With RPBE on r2SCAN+rVV10 geometries, we obtain for bulk monoclinic (P21/c) HfO2 (clamped to the polar phase's lattice in its (001) plane, twofold axis a along the polar phase's long axis) (remark: not checked against measurements) an energy relative to the polar phase at that lattice of -77 meV per formula unit.